First-principles data

MgIrAs (Pnma) by DFT-r2SCAN → electric field gradient (EFG) V<sub>zz</sub> at magnesium nuclei -1.18 ×10²¹ V/m², EFG asymmetry (Mg) 0.04, magnitude of the Mg quadrupole coupling constant 5.68 MHz, maximum magnesium nuclear quadrupole resonance (NQR) frequency 1.70 MHz, electric field gradient (EFG) V<sub>zz</sub> at arsenic nuclei 5.85 ×10²¹ V/m², EFG asymmetry (As) 0.89
Ba<sub>2</sub>CuAu<sub>3</sub>Bi<sub>4</sub> (P-4m2, No. 115) by r²SCAN+rVV10 → bandgap calculated with spin–orbit coupling (SOC) 0.00 eV
Y<sub>4</sub>GaTe<sub>3</sub> (Cmmm, No. 65) by r²SCAN+rVV10 → imaginary part of the dielectric constant due to interband transitions at 3 eV 5.7, imaginary part of the dielectric constant due to interband transitions at 5 eV 9.2
Na<sub>2</sub>UO<sub>2</sub>Se<sub>2</sub> (C2/m, No. 12) by r²SCAN shifted to the HSE06 gap → calculated onset–gap separation (E<sub>onset</sub> − E<sub>gap</sub>) 0.13 eV, direct optical absorption onset E<sub>onset</sub> at 10 μm⁻¹ 2.13 eV, optical absorption coefficient for vertical transitions at a wavelength of 589 nm 5.9 per μm, ideal solar cell efficiency η (thickness L = 0.5 μm, direct absorption) 20.0 %
ScHfCuZn (P4mm, No. 99) by DFT-r2SCAN → average net Bader charge per Sc atom 1.48 e, average net Bader charge per Hf atom 1.23 e, average net Bader charge per Cu atom -1.43 e, average net Bader charge per Zn atom -1.28 e
Y<sub>2</sub>Sc<sub>5</sub>Ir<sub>3</sub> (Cmc2<sub>1</sub>, No. 36) by DFT-r2SCAN → Y 4d orbital occupancy per atom 2.2, mean energy of the filled yttrium 4d states measured from the Fermi level -1.97 eV, Sc 3d orbital occupancy per atom 1.8, mean energy of the filled scandium 3d states measured from the Fermi level -1.90 eV, Ir 5d orbital occupancy per atom 8.1, mean energy of the filled iridium 5d states measured from the Fermi level -2.81 eV
Mg<sub>3</sub>Pd<sub>2</sub>Al<sub>7</sub> (R-3m, No. 166) by DFT-r2SCAN → calculated band-gap energy 0.0 eV
Pb<sub>4</sub>GdSb<sub>3</sub>O<sub>13</sub> (R3m, No. 160) by DFT-r2SCAN → m<sub>e</sub>* (∥ ab) 0.39 m_e, conduction-band effective mass along c 0.32 m_e
CaRuO<sub>3</sub> (R-3c, No. 167) by DFT-r2SCAN → electric field gradient (EFG) V<sub>zz</sub> at calcium nuclei 3.55 ×10²¹ V/m², EFG asymmetry (Ca) 0.00, magnitude of the Ca quadrupole coupling constant 3.50 MHz, maximum calcium nuclear quadrupole resonance (NQR) frequency 0.751 MHz, electric field gradient (EFG) V<sub>zz</sub> at ruthenium nuclei -1.18 ×10²¹ V/m², EFG asymmetry (Ru) 0.00
SrCa<sub>3</sub>Mg<sub>4</sub> (P4/mmm, No. 123) by DFT-r2SCAN → shortest Ca–Mg bond length 3.43 Å, shortest Sr–Mg bond length 3.55 Å
AgSn<sub>2</sub>TeS<sub>3</sub> (R-3m, No. 166) by r²SCAN+rVV10 → hole effective mass in the ab plane 4.3 m_e, effective hole mass along the crystallographic c axis 0.34 m_e
CeMgSn<sub>2</sub> (I-42m, No. 121) by DFT-r2SCAN → mean atoms-in-molecules (AIM) basin volume for Ce 23.6 Å^3, mean atoms-in-molecules (AIM) basin volume for Mg 8.8 Å^3, mean atoms-in-molecules (AIM) basin volume for Sn 37.3 Å^3
Zr5RuRh4 (P4/mmm) by DFT-r2SCAN → Zr 4d orbital occupancy per atom 2.9, mean energy of the filled zirconium 4d states measured from the Fermi level -3.07 eV, Ru 4d orbital occupancy per atom 7.4, mean energy of the filled ruthenium 4d states measured from the Fermi level -2.93 eV, Rh 4d orbital occupancy per atom 8.3, mean energy of the filled rhodium 4d states measured from the Fermi level -3.27 eV
NiV<sub>2</sub>O<sub>6</sub> (Amm2, No. 38) by r²SCAN+U → conduction-band density-of-states effective mass 3.8 m_e, 300 K effective density of conduction-band states N<sub>C</sub> 1.8e+20 cm^-3, separation between the lowest conduction band and the next one of the same spin 0.32 eV, hole effective mass m<sub>h</sub>* 7.8 m_e, density of states effective mass of holes 9.5 m_e, effective density of states at the valence band edge at 300 K 7.3e+20 cm^-3
Y<sub>3</sub>PSe<sub>2</sub> (Immm, No. 71) by DFT-r2SCAN → electric field gradient (EFG) V<sub>zz</sub> at phosphorus nuclei 1.64 ×10²¹ V/m², EFG asymmetry (P) 0.29, electric field gradient (EFG) V<sub>zz</sub> at selenium nuclei -2.61 ×10²¹ V/m², EFG asymmetry (Se) 0.51
ScCoSn (P4/nmm, No. 129) by DFT-r2SCAN → Sn 5p orbital occupancy per atom 3.3, mean energy of the filled tin 5p states measured from the Fermi level -2.77 eV